Calculated properties

With r2SCAN+rVV10 with PBEsol's Born charges and ε∞, we obtain for rutile TiO₂ codoped with 3 Ta_Ti and 1 Li_Ti per 16 f.u. (lowest arrangement found, stress-free, space group Cm, the ideal rutile cell's axes a ≤ b, single domain at 0 K and fixed strain) (remark: this method missed its lab check; the rutile cell can't hold a distortion that may lower it; functionals disagree on how polar it is; the cell is polar, so this may be a frozen ferroelectric's response; undoped rutile TiO2 comes out much too soft) a mean static permittivity of 214, a static permittivity along a of 174, a static permittivity along b of 174 and a static permittivity along c of 294.
Calculations on Nb diffusion along the Σ7 (21-30)[0001] symmetric tilt grain boundary in hcp Ru with PBEsol (remark: the same calculation in r2SCAN missed its lab check; may depend on the cell's width) yield an activation energy including any defect formation (along [0001]) of 3.55 eV, an activation energy in the easiest direction minus the bulk's of -1.79 eV and an activation energy in the easiest direction minus the bulk's, plus the segregation energy of -3.02 eV.
Calculations on the reaction Pt(CO)* → Pt* + CO* on Si-terminated PtSi(011) (axes b < a < c) precovered with 5.1 Cl per nm² (1.58 nm² cell) with rev-vdW-DF2 (remark: the surface itself rearranges) yield a Pt-C distance in the transition state (breaking bond) of 2.73 Å, a magnitude of the transition state's imaginary frequency (rigid slab) of 52 cm-1, a net Bader charge on the adsorbate in the transition state of -0.85 e and a zero-point correction to the forward barrier of -0.01 eV.
With rev-vdW-DF2, we obtain for the reaction Ru(chd)(CO)3* → Ru(CO)3* + chd* on Al-terminated RuAl(100) precovered with 22.3 Ru per nm² (1.61 nm² cell, chd: 1,3-cyclohexadiene) (remark: the barrier may be too high, as the path starts above the reactants' lowest state; the program warned about an electronic state; the search may have missed a lower arrangement of the layer) a Ru-C distance in the transition state (breaking bond) of 2.47 Å, a magnitude of the transition state's imaginary frequency (rigid slab) of 112 cm-1, a net Bader charge on the adsorbate in the transition state of -1.22 e and a zero-point correction to the forward barrier of 0.03 eV.
With RPBE on rescaled r2SCAN geometries, we obtain for a freestanding 0.66 nm thick membrane with (112) surface orientation, made of NbP (I4₁md) (6 atomic layers, unlike faces with the top one Nb-terminated, with 3.4 N atoms/nm² adsorbed in an ordered layer on the top face) (remark: this method missed its lab check on elements' work functions) a work function (mean of the top and bottom faces) of 4.39 eV.
With r2SCAN, we obtain for a Zn atom (bonded to 5 O; 3.87 Å from the defect) at an O vacancy holding one H (charge +1; as H on metal; the missing O was bonded to 4 Zn; nearest metals Zn at 1.8 Å, Zn at 1.8 Å, Zn at 2.0 Å, Zn at 2.4 Å and Zn at 3.1 Å) in amorphous In-Zn oxide (In:Zn = 1:2) (remark: such values missed their lab check; a learned potential made the glass) a quadrupole coupling C_Q of ⁶⁷Zn of -11.8 MHz and a field-gradient asymmetry η of 0.46.
With HSE06 at r2SCAN's lattice, we obtain for substitutional silicon on the hafnium site paired with substitutional tungsten on the hafnium site (SiHf–WHf) in monoclinic HfO₂ (P2₁/c) (charge 0, C1 symmetry, local vibrational mode: the highest of 2, mainly a stretch of O-Si) (remark: its lab check passed, but had no case like this) a harmonic wavenumber of 939 cm-1.
With HSE06, we obtain for As on Si's site next to interstitial N in 4H-SiC (P63mc) (in its lowest form at each charge) (remark: the pair may not be bound; not checked against measurements) a transition level above the valence band top at a hydrostatic volume change of -1.5% (+2/+1) of 0.192 eV, a transition level above the valence band top at a hydrostatic volume change of +1.5% (+2/+1) of 0.174 eV, a transition level above the valence band top at -2% biaxial strain in the (001) plane (+2/+1) of 0.187 eV, a transition level above the valence band top at +2% biaxial strain in the (001) plane (+2/+1) of 0.076 eV, a transition level above the valence band top at -1% strain under uniaxial stress along [100] in the most favourable orientation (+2/+1) of 0.105 eV and a transition level above the valence band top at +1% strain under uniaxial stress along [100] in the most favourable orientation (+2/+1) of 0.152 eV.
With RPBE-D3//r2SCAN+rVV10, we obtain for CO adsorbed on hydroxylated α-Al2O3(0001), with 5.1 terminal OH and 5.1 bridging OH per nm² (coverage 0.73 per nm², intact) (remark: not checked against measurements) an adsorption energy (negative if bound) of -0.25 eV.
With PBEsol, we obtain for polar orthorhombic (Pca21) Hf0.75Zr0.25O2 with Ca on 6.25% of the cation sites and compensating vacancies on 3.12% of the O sites (stress-free, one quasi-random Hf23Zr7Ca2O62 cell) a mean static permittivity (at fixed strain) of 22.8, a static permittivity along the long axis a (at fixed strain) of 20.4, a static permittivity along b (at fixed strain) of 23.9 and a static permittivity along the polar axis c (at fixed strain) of 24.2.
Calculations on substitutional sulfur on the oxygen site paired with an oxygen vacancy (SO–VO) in cassiterite (SnO₂) (in the lowest form on its migration path) with HSE06 (remark: a rival form or path lies close; not checked against measurements) yield a lowest principal value of the elastic dipole (positive if it expands the crystal) (charge +2, Fermi level at the valence band top) of 11.2 eV, a middle principal value of the elastic dipole (positive if it expands the crystal) (charge +2, Fermi level at the valence band top) of 15.3 eV and a highest principal value of the elastic dipole (positive if it expands the crystal) (charge +2, Fermi level at the valence band top) of 23.2 eV.
With PBEsol + Landauer transport, we obtain for C at the Σ13(431)[1̄11] symmetric tilt GB in bcc W (interstitial, 0.98 solute atoms per nm²) (remark: the same calculation in r2SCAN missed its lab check on pure metals' clean boundaries; the functionals differ widely on the added resistance; may not be converged) a specific resistance added to the clean boundary's of 0 fΩ m², a specific resistance of 1.32 fΩ m², a mean electron reflection probability of 54.6 % and a Landauer conductance per area of 0.4122 ×10¹⁵ S/m².
Calculations on the encounter complex for gas-phase conversion of WH₃F₃ and AlH₃ into WH₄F₂ and AlH₂F by ligand exchange (singlet) with ωB97X-D3(BJ) yield a Al-F distance (bond that the reaction forms) of 3.07 Å and a Al-F Mayer bond order (bond that the reaction forms) of 0.00.
With optB86b-vdW on r2SCAN geometries, we obtain for Cr migration by the vacancy mechanism in Ti5Si3 (P63/mcm) (on Ti's site, paired with a vacancy of Ti) (remark: not checked against measurements) a solute-vacancy binding energy (positive if they attract) of 0.03 eV.
With HSE06-D3(BJ)//r2SCAN+rVV10, we obtain for the reaction O-H* + ZnEt2 → O-ZnEt* + C2H6 (first ligand exchange) on SiO₂(101) (α-cristobalite) with 2.4 trimethylsiloxy groups and 2.4 OH per nm² (1.63 nm² cell) (remark: not checked against measurements) an adsorption energy before reaction (negative if bound) of -0.72 eV, a reaction energy (from the separated reactants to the separated products) of -1.40 eV, a reaction energy (from the separated reactants to the adsorbed products, before desorption) of -1.64 eV and a desorption energy of the gaseous product of 0.24 eV.
With LDA, we obtain for untwisted (0°) bilayer GaS under in-plane interlayer translation from AbbA BccB to AbbA CaaC (at -4% biaxial strain, sites lettered from the bottom, anions in capitals) (remark: not checked against measurements) an energy of a shear domain wall (Frenkel-Kontorova model) of 0.681 eV/nm, an energy of a tensile domain wall (Frenkel-Kontorova model) of 1.153 eV/nm and a width of a tensile domain wall (Frenkel-Kontorova model) of 8.43 nm.
Calculations on the band of the Al-Cl stretch of Cl bonded to Al (one mode per cell) at the reacting site after the step O-AlCl2* + H2O → O-AlCl(OH)* + HCl (earlier: AlCl3 monomer binds at O-H and loses Cl as HCl) on InGaZnO₄ (amorphous, surface OH: 6.9 nm⁻²) (1.2 nm² cell) with PBEsol (remark: such values missed their lab check in r2SCAN+rVV10; one small patch, and a learned potential made the glass; the product may have lower forms) yield a harmonic wavenumber of 519 cm-1.
Calculations on the reaction H2* + Br* → HBr* + H* on Mo(321) precovered with 7.2 Br per nm² (1.11 nm² cell) with harmonic transition-state theory on RPBE//rev-vdW-DF2 (remark: the barrier may be too high, as the path starts above the reactants' lowest state; the layer rearranges into a higher form than its reference, and a lower one may exist; only an estimate, as no saddle converged) yield a log10 of the forward rate constant in s⁻¹ (200 °C, per site at unit coverages) of -14.1, a log10 of the forward rate constant in s⁻¹ (300 °C, per site at unit coverages) of -9.4, a log10 of the forward rate constant in s⁻¹ (400 °C, per site at unit coverages) of -6.0 and a log10 of the backward rate constant in s⁻¹ (300 °C, per site at unit coverages) of -3.4.
With harmonic transition-state theory on optB88-vdW//rev-vdW-DF2, we obtain for the dissociation of adsorbed H₂ into 2 adsorbed H on Al/Ir-terminated IrAl(110) precovered with Cl at 8.8 atoms/nm² (1.02 nm² cell) (remark: the same calculation in rev-vdW-DF2 missed its lab check on clean surfaces' barriers; the barrier may be too low, as DFT didn't follow the whole path) a log10 of the forward rate constant in s⁻¹ (200 °C) of -9.0, a log10 of the forward rate constant in s⁻¹ (300 °C) of -5.8, a log10 of the forward rate constant in s⁻¹ (400 °C) of -3.6 and a log10 of the reaction probability per collision from the gas (300 °C, if the layer doesn't block it) of -17.2.
With LAK on r2SCAN geometries, we obtain for an In atom (bonded to 6 O; 3.82 Å from the defect) at interstitial H (charge +1; as a hydroxyl; nearest metals In at 2.7 Å, In at 2.7 Å, In at 2.7 Å, In at 3.2 Å and In at 3.8 Å) in amorphous form of In₂O₃ (remark: such values missed their lab check, which had only other elements; a learned potential made the glass; the structure isn't a minimum in HSE06) a quadrupole coupling C_Q of ¹¹⁵In of -151 MHz.
With r2SCAN+rVV10, we obtain for the etch step (*Ge)GeCl3 → *GeCl + GeCl2(g) (GeCl2 leaving; once the site has reacted with 2 HCl) on H-terminated Ge(100)-(2×1) (one H per dimer atom) (1.28 nm² cell) (remark: this method missed its lab check on desorption; may include the relief of strain in an etched pit) a reaction energy (to the separated products) of 1.16 eV and a desorption energy of the gaseous product of 0.64 eV.
Calculations on the gas-phase dissociation Ge(NH2)(dmamp) → Ge(dmamp) + NH2 (dmamp: 1-dimethylamino-2-methyl-2-propoxo) with PBE0-D3(BJ)//ωB97X-D3(BJ) (remark: not checked against measurements) yield a bond dissociation energy at 0 K of 3.37 eV.
Calculations on randomly placed Nb atoms on Al sites in Nb3Al (Pm-3n) (6.2 per 100 lattice sites, or 25% of the Al sites) with PBEsol yield a density of 7.68 g/cm³ and a volume change from the perfect crystal with as many sites (uncertain by 0.5 points or more) of 1.1 %.
Calculations on a capacitor stack at 0 V (film: wurtzite AlN (0001), both electrodes: Ru (0001)) (8 cation planes thick, hcp Ru strained to fit the film, abrupt single-domain model, with 1 N added for each outermost cation at its top interface, polarized toward the top interface, at the interface that the polarization points toward) with r2SCAN+rVV10 (remark: not checked against measurements) yield an areal density of contacts from the film's N to the electrode's Ru of 36.0 per nm², a shortest length of contacts from the film's N to the electrode's Ru of 1.98 Å, a mean length of contacts from the film's N to the electrode's Ru of 1.99 Å, an areal density of contacts from the film's Al to the electrode's Ru of 12.0 per nm², a shortest length of contacts from the film's Al to the electrode's Ru of 3.18 Å and a mean length of contacts from the film's Al to the electrode's Ru of 3.18 Å.